Calculated properties

[DFT (PBE)] VMoGe4 (P2_1/m, monoclinic), (100) surface plane, 12.6-Å-thick slab: work function = 4.58 eV
[BLYP] AlPb (C2/m, monoclinic), (100) surface plane, 10.6-Å-thick slab: work function = 3.30 eV